Simulation summary

Within r²SCAN, Hf₂Nb₂Al₃ in P6/mmm, no. 191 (in the Hf₂Zr₂Al₃ lattice) is found to have an avg. NN distance rNN of 2.784 angstrom and a ⟨dNN⟩ (Nb site, 15-fold coordination) of 3.219 angstrom.

Within GGA-PBEsol, CsYSe₂ in P-3m1, no. 164 is found to have a hole conductivity effective mass (directional harmonic mean) of 0.427 m_0, a Hill shear modulus of 21.14 GPa, a polycrystalline Young's modulus (Hill) of 53.47 GPa, a stiffness matrix element C11 of 65.93 GPa and a stiffness matrix element C12 of 23.14 GPa.

Within r²SCAN, CdHgSeTe in P3m1, no. 156 is found to have a V/N of 32.3 Å^3/atom.

Ni3CuAl4 in P4/mmm was studied in HSE06, where its computed energy gap equals 0.00 eV.